Simulation summary

Task: estimate the harmonic transition-state theory on RPBE//rev-vdW-DF2 result for the elementary step CH3OH* → CH3* + OH* over Al/Cu-terminated η2-CuAl(001) with lattice axes ordered b < c < a.
Answer: log10 kf(200 °C) in s⁻¹ 1.6, log10 kf(300 °C) in s⁻¹ 3.7, log10 kf(400 °C) in s⁻¹ 5.2, log10(k_rev/s⁻¹) at 300 °C, per site at unit coverages -11.6 and log10 of the fraction of gas-phase collisions with the surface that lead to reaction at 300 °C -8.9

Q: What does harmonic transition-state theory on optB88-vdW//rev-vdW-DF2 give for RuOF4* → RuF4* + O* on Ru(0001) already carrying 11.8 × 10¹⁴ F adatoms/cm² (1.02 nm² cell) (remark: the same calculation in rev-vdW-DF2 missed its lab check on clean surfaces' barriers; may be too fast, as any rise to the separated fragments isn't counted)?
A: The log10 kf(200 °C) in s⁻¹ is -3.7, the log10 kf(300 °C) in s⁻¹ is -1.3, the log10 kf(400 °C) in s⁻¹ is 0.3 and the decadic logarithm of the reactive sticking coefficient at 300 °C in the absence of blocking by the layer is -14.4.

Task: estimate the harmonic transition-state theory on r2SCAN+rVV10//rev-vdW-DF2 result for the reaction cyclo[CH(O)CHCHCHCHCH]* → C6H6* + O* on Ir(100) (remark: the same calculation in rev-vdW-DF2 missed its lab check on barriers).
Answer: log10 kf(200 °C) in s⁻¹ 9.6, log10 kf(300 °C) in s⁻¹ 10.3, log10 kf(400 °C) in s⁻¹ 10.7 and log10(k_rev/s⁻¹) at 300 °C, per site at unit coverages -0.6

Q: What does harmonic transition-state theory on rev-vdW-DF2 give for the reaction (EtCp)* → cyclo[C(CHCH3)CHCHCHCH]* + H* on Al-terminated NiAl(100) (remark: this method missed its lab check on barriers)?
A: The log10 kf(200 °C) in s⁻¹ is 6.2, the log10 kf(300 °C) in s⁻¹ is 7.4, the log10 kf(400 °C) in s⁻¹ is 8.2 and the log10(k_rev/s⁻¹) at 300 °C, per site at unit coverages is 3.8.

Q: What does harmonic transition-state theory on r2SCAN+rVV10//rev-vdW-DF2 give for the dissociation step *RuH2(PF3)2 → *RuH2(PF3) + *PF3 on the (110) facet of RuAl terminated by both Al and Ru (remark: the same calculation in rev-vdW-DF2 missed its lab check on barriers; a bond is so stretched that an adsorbate may be little more than its pieces; a ligand is bound by another atom than usual; the slab's lower magnetic state isn't used)?
A: The log10 kf(200 °C) in s⁻¹ is 12.2, the log10 kf(300 °C) in s⁻¹ is 12.3 and the log10 kf(400 °C) in s⁻¹ is 12.3.

Task: estimate the harmonic transition-state theory on optB88-vdW//rev-vdW-DF2 result for the reaction Mo(CH2CHCH2)Cp(CO)2* → Mo(CH2CHCH2)Cp(CO)* + CO* on Mo(321) precovered with 1.8 (Cp) per nm² (in-plane cell area 1.67 nm²) (remark: the same calculation in rev-vdW-DF2 missed its lab check on clean surfaces' barriers; an adsorbate's ring lies on the surface, and has nearly left its metal; it may split as it lands; may be too fast, as any rise to the separated fragments isn't counted).
Answer: log10 kf(200 °C) in s⁻¹ 8.6, log10 kf(300 °C) in s⁻¹ 9.4 and log10 kf(400 °C) in s⁻¹ 10.0

Task: estimate the harmonic transition-state theory on rev-vdW-DF2 result for the reaction Rh(EtCp)(CO)2* → Rh(EtCp)(CO)* + CO* on Rh(111) precovered with 10.2 H per nm² (in-plane cell area 1.57 nm²) (remark: this method missed its lab check on clean surfaces' barriers; may be too fast, as any rise to the separated fragments isn't counted).
Answer: log10 kf(200 °C) in s⁻¹ 12.9, log10 kf(300 °C) in s⁻¹ 12.9, log10 kf(400 °C) in s⁻¹ 12.9 and decadic logarithm of the reactive sticking coefficient at 300 °C in the absence of blocking by the layer 0.0

Task: estimate the harmonic transition-state theory on RPBE//rev-vdW-DF2 result for TaCl5* → TaCl4* + Cl* on Si-terminated TaSi2(10-12) with 11.8 Si/nm² preadsorbed (in-plane cell area 1.53 nm²) (remark: a ligand has nearly left the adsorbed molecule; may be too fast, as any rise to the separated fragments isn't counted).
Answer: log10 kf(200 °C) in s⁻¹ 12.8, log10 kf(300 °C) in s⁻¹ 12.7 and log10 kf(400 °C) in s⁻¹ 12.7